Ba3FeNb2O9 (barium iron niobium oxide) (space group C2/m) was studied in r2SCAN+U, where its magnetization M equals 0.00 μB/atom.
Cd3BeTe4 (cadmium beryllium telluride) (space group P-43m) was studied in r2SCAN+rVV10, where its magnetization M equals 0.00 μB/atom.